Crystal	Case	Theory	Remark	Isotropic component of the ¹⁷⁷Hf hyperfine tensor [MHz]	Axial hyperfine constant b of hafnium-177 with A∥ = a + 2b [MHz]
m-HfO$_{2}$	N–vacancy defect pair (N$_{\mathrm{O}}$–V$_{\mathrm{O}}$), charge 0, spin 1/2, on the O site with 4 Hf at a mean 2.20 Å and the O site with 3 Hf at a mean 2.08 Å, about C1 symmetry, nucleus: Hf with 6 O at 2.03 to 2.23 Å, with the most spin	PBEsol on HSE06 geometries	hardly checked against measurements for such a metal; the orbital term is left out, and may be large; the isotropic part lacks core polarization	180	13.5